Computed values

With PBEsol, we obtain for Cr$_{2}$KNaSe$_{4}$ (C2/m) (spins antiparallel between neighbouring (010) planes) a V/N of 21 A^3/atom. Calculations on Pb2ZrNbO6 (Fm-3m) with MACE-MPA-0 (machine-learned potential) yield a V/N of 14 A^3/atom.